Simulation summary

crystal	symmetry	case	functional	minimum Br-Ti distance [Å]	minimum Br-Si distance [Å]
TiSi	Pnma	Br_{i}, other low-energy position, Br in place of a host Si pushed off-site, Br neighbors Ti ×5 and Si ×2, Br offset 0.59 Å from the nearest regular Si lattice site	r²SCAN	2.33	2.90